DFT results

| crystal | space group | method | remark | result |
|---|---|---|---|---|
| La3ZnGaSe7 | P63, #173 | r2SCAN+rVV10 | - | effective hole mass parallel to the ab plane 1.7 m_e; m*_h,∥c 0.35 m_e |
| Sc4GaPSe2 | P2/m, #10 | r2SCAN | - | enthalpy of formation -1.5 eV/atom |
| Y4ScIn2 | R-3m, #166 | r2SCAN | - | absorptive part of the interband relative permittivity at 0.5 eV 37; absorptive part of the interband relative permittivity at 0.75 eV 32; absorptive part of the interband relative permittivity at 1 eV 23; absorptive part of the interband relative permittivity at 1.25 eV 23; absorptive part of the interband relative permittivity at 1.5 eV 21; absorptive part of the interband relative permittivity at 2 eV 17 |
| Zr5C4O | Immm, #71 | r2SCAN | - | avg. Bader vol. (Zr) 11.7 Å3; avg. Bader vol. (C) 14.6 Å3; avg. Bader vol. (O) 12.3 Å3 |
| Ba2Cu2AmNbO8 | P4/mmm, #123 | r2SCAN | - | minimum Nb–O interatomic distance 1.96 Å; minimum Cu–O interatomic distance 1.98 Å; minimum Am–O interatomic distance 2.46 Å; minimum Ba–O interatomic distance 2.82 Å |
| orthorhombic NaOH | - | r2SCAN+rVV10 | - | avg. Bader vol. (Na) 8.5 Å3; avg. Bader vol. (O) 19.2 Å3; avg. Bader vol. (H) 2.9 Å3 |
| NaSiH3 | Pnma, #62 | r2SCAN | - | avg. Bader vol. (Na) 9.9 Å3; avg. Bader vol. (Si) 18.3 Å3; avg. Bader vol. (H) 11.8 Å3 |
| CuAsBrCl6 | P1, #1 | r2SCAN+rVV10 shifted to the HSE06 gap | - | refractive index in the long-wavelength limit 2.02; electronic contribution to the dielectric constant 4.08; refractive index at a wavelength of 589 nm 2.23; Δn(λ → ∞) 0.449; birefringence at a wavelength of 589 nm 0.573; photon energy at which the direct absorption coefficient reaches 1 μm⁻¹ 2.32 eV |
| Hf2AgZn | P4mm, #99 | r2SCAN | - | real part of the relative permittivity at 633 nm 5.0; Im(ε) at 633 nm 23 |
| Li2TbSbSe4 | P2/m, #10 | r2SCAN shifted to the HSE06 gap | - | refractive index in the long-wavelength limit 3.02; electronic contribution to the dielectric constant 9.12; refractive index at a wavelength of 589 nm 3.59; Δn(λ → ∞) 0.197; birefringence at a wavelength of 589 nm 0.435; photon energy at which the direct absorption coefficient reaches 1 μm⁻¹ 2.17 eV |
| La3Ag2In7 | R-3m, #166 | r2SCAN | - | ρλ along the worst axis 32.5 ×10⁻¹⁶ Ω m² |
| ordered Zr0.5Ti0.5 | Pmc21, #26 | r2SCAN | - | mean Bader charge on zirconium atoms -0.08 e; mean Bader charge on titanium atoms 0.08 e |
| Sc5Rh4Al | P4/mmm, #123 | r2SCAN | metallic, and in good metals electrons carry most of the heat | bulk modulus divided by modulus of rigidity 2.27; longitudinal acoustic velocity 5.63 km s⁻¹; transverse wave speed c_T 2.96 km s⁻¹; Debye velocity 3.31 km s⁻¹; Debye temperature (Θ_D) 383 K; theoretical minimum κ_L 0.97 W/m·K |
| ZrTi2Co9 | R-3m, #166 | r2SCAN | - | net magnetization 0.83 T; P(E_F) -49 % |
| La3Mg7Ag4 | C2/m, #12 | r2SCAN | - | La-5d N(E_F) per eV per La atom 1.64; La-4f N(E_F) per eV per La atom 0.13; Ag-4d N(E_F) per eV per Ag atom 0.041 |
| VCrAlC | R3m, #160 | r2SCAN | - | DOS at the Fermi level 0.55 per eV per atom |
| Cs2AuNbS4 | Fddd, #70 | r2SCAN+rVV10 | - | avg. Bader vol. (Cs) 38.4 Å3; avg. Bader vol. (Au) 24.7 Å3; avg. Bader vol. (Nb) 13.8 Å3; avg. Bader vol. (S) 32.6 Å3 |
| Sc2Zn2Al | P4/mbm, #127 | r2SCAN | - | hyperbolic bandwidth 0.00 eV; absorptive part ε_2 of the interband dielectric function averaged from 800 to 2500 nm 29 |
| Zn(NO3)2 | R3, #146 | r2SCAN+rVV10 | - | elastic tensor component C15 2.3 GPa |
| CsRuH2Cl8 | C2/m | r2SCAN+rVV10 | - | a-axis hole mass m_h,a 2.4 m_e; hole effective mass along [010] 5.0 m_e |
| GdTa7O19 | P-6c2, #188 | r2SCAN shifted to the HSE06 gap | - | refractive index perpendicular to the c axis at 589 nm 2.19; n_c(589 nm) 2.26 |
| Zr2Ir2SbAs | Pm | r2SCAN shifted to the HSE06 gap | - | refractive index in the long-wavelength limit 3.81; electronic contribution to the dielectric constant 14.5; refractive index at a wavelength of 589 nm 4.47; Δn(λ → ∞) 0.007; birefringence at a wavelength of 589 nm 0.028; photon energy at which the direct absorption coefficient reaches 1 μm⁻¹ 1.51 eV |
| YCu3Rh4O12 | Im-3, #204 | r2SCAN+U | - | bare Drude plasma energy 1.51 eV; solar absorptance of an opaque sample 68 %; visible transmittance T_vis at a film thickness of 10 nm 37 %; absorptive part ε_2 of the interband dielectric function averaged from 800 to 2500 nm 5.5 |
| RbTeF5 | Pnma, #62 | r2SCAN | - | G 8.7 GPa; elastic modulus 22.1 GPa; Poisson coefficient 0.28; density 4.12 g/cc; bulk modulus of elasticity 16.2 GPa; universal elastic anisotropy (A_U) 0.42 |
| Cu2Ga2TeSe3 | C2, #5 | r2SCAN shifted to the HSE06 gap | - | refractive index in the long-wavelength limit 2.96; electronic contribution to the dielectric constant 8.75; refractive index at a wavelength of 589 nm 3.38; Δn(λ → ∞) 0.024; birefringence at a wavelength of 589 nm 0.076; photon energy at which the direct absorption coefficient reaches 1 μm⁻¹ 1.38 eV |
| Ca2BiNbO6 | Cmc21 | r2SCAN shifted to the HSE06 gap with spin–orbit coupling | - | refractive index along the a axis at 589 nm 2.06; refractive index n_b at 589 nm 2.00; n_c(589 nm) 2.12 |
| CsRbKH3 | P21/m, #11 | r2SCAN with spin–orbit coupling | - | spin-orbit-induced spin splitting in the valence band 0.00 meV; valence-band linear Rashba/Dresselhaus spin-splitting coefficient 0.00 eV Å; CB spin splitting 0.00 meV; conduction-band spin-splitting coefficient α 0.00 eV Å |
| KAsO3 | P212121, #19 | r2SCAN with spin–orbit coupling | - | spin-orbit-induced spin splitting in the valence band 0.00 meV; CB spin splitting 0.00 meV |
| Ti2Rh5Ge | Pbam | r2SCAN | - | Ti-3d N(E_F) per eV per Ti atom 0.20; Rh-4d N(E_F) per eV per Rh atom 0.53; Ge-4s N(E_F) per eV per Ge atom 0.017; Ge-4p N(E_F) per eV per Ge atom 0.099 |
| L21 GdPd2In | - | r2SCAN | - | largest local spin moment inside an integration sphere 7.06 μ_B |
| Cs8Br3Cl4F | C2/m, #12 | r2SCAN+rVV10 | - | avg. Bader vol. (Cs) 40.1 Å3; avg. Bader vol. (Br) 46.0 Å3; avg. Bader vol. (Cl) 40.1 Å3; avg. Bader vol. (F) 23.8 Å3 |
| Cs2Au3H6 | C2/m, #12 | r2SCAN | - | 400–700 nm absorption cross section per volume of a sphere in water in the small-particle limit 7.0 μm²/μm³; 700–1350 nm absorption cross section per volume of a sphere in water in the small-particle limit 9.9 μm²/μm³ |